We ran PBE0@PBE on ordered Sn0.25Si0.75O2 in P-4m2, No. 115 and found that its calculated band gap is 6.30 eV. When Hg3SeTe2 in P3m1, No. 156 (-3.6% uniaxial strain along [0001]) is calculated with optB88-vdW, the calculated band gap is 0.00 eV.